Compound  Case  Method  Remark  Result
*CH₃CH₂OH → *CH₂CH₂OH + *H on CH₂CHCHCH₂*-precovered Mo(110), 1.8 CH₂CHCHCH₂* nm⁻²  cell cross-section 1.12 nm^2  rev-vdW-DF2  the layer has a lower arrangement that the search missed  C-H distance in the transition state (breaking bond) 1.48 Å; magnitude of the transition state's imaginary frequency (rigid slab) 1139 cm-1; net Bader charge on the adsorbate in the transition state -0.44 e; zero-point correction to the forward barrier -0.18 eV
missing gallium atom with 3 added H near the interface of amorphous SiO₂ on amorphous InGaZnO₄  d_int = 2.6 Å (in a-InGaZnO₄, from interface #1)  HSE  one site in one model; the defect moves or rebonds away from this site; includes a wider rearrangement of the stack; an unsure charge correction; the passivant doesn't stay bonded at the defect; not checked against measurements  binding energy (positive if bound) relative to 3 separate atoms of interstitial H 6.0 Å into the amorphous InGaZnO4 (Fermi level at the VBM of amorphous InGaZnO4) -0.92 eV
reaction Ir(EtCp)(chd)(g) + 39/4 O2(g) → Ir(s) + C6H6(g) + 7 CO2(g) + 11/2 H2O(g)  chd: 1,3-cyclohexadiene  CCSD(T) with measured sublimation enthalpies  -  reaction enthalpy at 298 K -43.10 eV
m-ZrO₂  Al–Cl defect pair (Al_Zr–Cl_O), charge 0, on the O site with 3 Zr at 2.05 to 2.16 Å, atom: Al with 5 O at 1.81 to 2.03 Å and 1 Cl at 2.30 Å, part of the defect  HSE06 ΔSCF on r2SCAN geometries  such values missed their lab check, which had only other elements  core-level Al 2p binding-energy shift (relative to Al on Zr's site at charge -1) -0.04 eV
product complex of the gas-phase ligand exchange MoO2(acac)2 + BCl3 → MoO2(acac)Cl + BCl2OC(CH3)(CHC(CH3)(O))  singlet; acac: acetylacetonate  ωB97X-D3(BJ)  -  entropy at 298 K and 1 bar relative to the separated reactants -187.2 J/(mol K); total Hirshfeld charge on the first reactant's atoms 0.45 e
SiF₃(CH₂SiH₃) + H₃PO₄ → SiH₃(CH₃) + SiF₃(OP(O)(OH)₂) in aqueous solution  undissociated solutes at 1 mol L⁻¹ in pure water, no explicit solvent molecules  ωB97M-V/C-PCM//B3LYP-D4  checked against only a few measurements  Gibbs energy of reaction at 25 °C -63.7 kJ/mol
interstitial Mg in amorphous W₄N  initial guess: largest voids, structure relaxed, mean across sites  r²SCAN  a learned potential made the glass  Bader charge of Mg (at the easiest hop's saddle) 1.59 e; Bader volume of Mg (at the easiest hop's saddle) 5.0 Å³; magnetic moment of Mg (at the easiest hop's saddle) 0 μB; distance from Mg to its nearest atom (at the easiest hop's saddle) 2.01 Å
subsurface interstitial N under the stepped Ru(10-15) surface  1.0 N atoms/nm², most stable site 2.15 to 4.3 Å deep  rev-vdW-DF2  -  largest displacement of a host atom 0.15 Å; strain energy of the host lattice 0.82 eV